Calculated properties

[transition-state theory on optB88-vdW//r²SCAN+rVV10] amorphous HfO2 with adsorbed O-Ru(EtCp)* (OH density 6.7 per nm²) from the reaction of Ru(EtCp)(dmpd) with O-H* that releases dimethylpentadiene (Hdmpd), H2 adsorbed, supercell area 1.19 nm², p_gas = 10 Pa (remark: not checked against measurements; one patch of a glass that a learned potential made; the reference surface relaxed to a lower form): log₁₀ of the equilibrium fractional surface coverage of the undissociated molecule at 250 °C, reactions excluded = -9.6
[transition-state theory on rev-vdW-DF2//r²SCAN+rVV10] amorphous SiO2 with 4.1 OH per nm², reaction C10H23Si* + H2 → C10H24Si + H* at a full inhibitor layer of (dimethylamino)dimethyl(octyl)silane (bound by SiMe2(nOct)(NMe2) + H* → SiC10H23* + C2H7N; 2.8 per nm²), 1.45 nm² cell, gas at 10 Pa (remark: r2SCAN+rVV10 missed its lab check on layers' densities and losses; one patch of a glass that a learned potential made; the reference surface relaxed to a lower form; the slab has a lower form): kB T² d ln k_des/dT for the gaseous product at 250 °C = 0.91 eV, log10 k in s⁻¹ for the product desorption step at 250 °C = 10.6